Computed values

Li3SbS4 (I-43m) by AM05 -> hole mass (harmonic mean over directions) 0.742 m_e
rock-salt lithium chloride (Fm-3m), +2% uniaxial strain parallel to [111] by PET-MAD-S 1.6 (machine-learned potential) -> energy relative to the unstrained cell 1.308 meV/atom, uniaxial stress, positive in tension 1.246 GPa
yttrium indium aluminum oxide YIn2AlO6 (R3), -0.8% uniaxial strain parallel to [0001] by AM05 -> computed smallest direct gap 2.500 eV
HfZrTi2S8 (Pm), -2.4% biaxial strain in the (001) plane by DFT (PBEsol) -> longest distance from S to its first shell of neighbours 2.861 Å, strain normal to the (001) plane 2.492 %
MgCdZnS3 (P3m1) by PET-MAD-S 1.6 (machine-learned potential) -> elastic constant C44 38.53 GPa, Poisson's ratio (Hill average) 0.307, longitudinal speed of sound in a polycrystal 5.462 km/s, transverse speed of sound in a polycrystal 2.881 km/s, elastic Debye temperature 365.7 K
ordered RbBr0.5I0.5 (P4/mmm), at the lattice parameters of Cs2BrI by HSE06@PBE -> computed smallest direct gap 4.029 eV
Mo3ReS5Se3 (Cm), -2.4% (100) biaxial strain by GFN1-xTB (tight binding) -> computed band gap 0.00 eV
ordered Hf0.5Ti0.5O2 (P2/c), +1% uniaxial strain parallel to [001] by DFT (PBE) -> computed band gap 3.06 eV [experiment: Hf0.5Ti0.5O2 (orthorhombic, Pbcn): optical gap = 3.42 eV (film, as deposited, indirect allowed transition, XPS Hf:Ti 0.48:0.52, optical absorption)]